compound	symmetry	case	functional	remark	result	experimental value
Ge2SbGaTe5	P3m1	-1% biaxial strain in the (0001) plane	rev-vdW-DF2	-	mean density of states in a window of roughly ±0.2 eV centred on EF 0.329 states/eV per atom; total energy per atom referenced to zero strain 1.422 meV/atom; average in-plane stress (σxx + σyy)/2 (tensile > 0) -0.711 GPa	-
CSi7	Amm2	+1% uniaxial strain along [010], other dimensions held	PBEsol	-	mean density of states in a window of roughly ±0.2 eV centred on EF 0.110 states/eV per atom; total energy per atom referenced to zero strain 1.083 meV/atom; uniaxial stress (tension positive) 2.092 GPa	-
δ-WN	P-6m2	+3% biaxial strain in the (0001) plane, other dimensions held	PBEsol	doubtful: the k-mesh, or the interpolation on it, may be too coarse	mean density of states in a window of roughly ±0.2 eV centred on EF 0.524 states/eV per atom	-
Pd	Fm-3m	-	PBEsol	-	mean density of states in a window of roughly ±0.2 eV centred on EF 2.127 states/eV per atom; Fermi velocity averaged over the Fermi surface 2.997 10⁵ m/s; direction-averaged Drude plasma frequency 7.464 eV; direction-averaged ρλ 4.078 10⁻¹⁶ Ω m²	plasma energy 5.5 eV
MnP-type PtGe	-	+2% uniaxial strain along [010], other dimensions held	PBE	-	mean density of states in a window of roughly ±0.2 eV centred on EF 0.289 states/eV per atom; total energy per atom referenced to zero strain 3.836 meV/atom; uniaxial stress (tension positive) 3.664 GPa	-
GaNbS2Se2	P3m1	-	PBE+D3(BJ)	-	mean density of states in a window of roughly ±0.2 eV centred on EF 0.788 states/eV per atom	-
Hf3ZrCN3	Pmm2	-3% biaxial strain in the (001) plane	LDA	-	mean density of states in a window of roughly ±0.2 eV centred on EF 0.262 states/eV per atom	-
Co3Ag3Sn2	R3m	spins ferromagnetic	WC	-	mean density of states in a window of roughly ±0.2 eV centred on EF 0.867 states/eV per atom; spin polarization near the Fermi level -52.69 %; largest atomic spin magnetic moment 1.741 μ_B	-